r2SCAN+U shifted to the HSE06 gap run on La2MgO6W (P-1, #2) finished: refractive index at long wavelengths = 2.24, electronic permittivity = 5.00, refractive index at 589 nm = 2.30, birefringence at long wavelengths = 0.048, birefringence at 589 nm = 0.087, onset of direct absorption at 1 per μm = 1.85 eV
DFT-r2SCAN run on MgSc6Sn (P4/mmm, #123), Mössbauer hyperfine parameters of 119Sn finished: isomer shift against CaSnO3 or SnO2 (Sn) = 1.59 mm/s, quadrupole splitting (Sn) = -0.07 mm/s, field gradient Vzz (Sn) = 0.80 ×10²¹ V/m², field gradient's asymmetry (Sn) = 0.00
DFT-r2SCAN run on Ge2KNa3Zn2 (Pm, #6) finished: states at the Fermi level per eV per atom of its element (Zn 3d) = 0.001, states at the Fermi level per eV per atom of its element (Ge 4s) = 0.001, states at the Fermi level per eV per atom of its element (Ge 4p) = 0.051
r2SCAN+rVV10 shifted to the HSE06 gap run on Ba3InAs3 (Pnma) finished: calculated onset above band gap = 0.22 eV, onset of direct absorption at 10 per μm = 2.17 eV, direct absorption at 589 nm = 8.2 per μm, efficiency of an ideal solar cell 0.5 μm thick by direct absorption = 26.0 %